Rh(001) on La2SiO5(−101) (X1 oxyorthosilicate structure)
functional: r²SCAN+rVV10
remark: this method failed a lab check: a work of adhesion's change between two substrates
work of separation (WoS): 1.39 J m-2
metal–substrate work of adhesion W<sub>a</sub> (not exceeding 2σ_metal): 1.39 J m-2
Young's contact angle: 123 °

P-6m2 WN(0001) on Pnma MgB4(100)
functional: r²SCAN+rVV10
remark: this method failed a lab check: work of separation
work of interfacial separation: 3.85 J m-2

β′-TaRu (110) on a tetragonal Nb<sub>4</sub>O<sub>5</sub> (101) substrate
functional: r²SCAN+rVV10
work of interfacial separation: 3.61 J m-2
minimum interfacial distance: 1.97 Å
interfacial contact potential: 1.41 eV

I-42d AgAlSe2(101) on R-3m NaRhO2(10-14)
functional: r²SCAN+rVV10
work of interfacial separation: 1.40 J m-2
minimum interfacial distance: 1.79 Å
interfacial dipole: 1.54 eV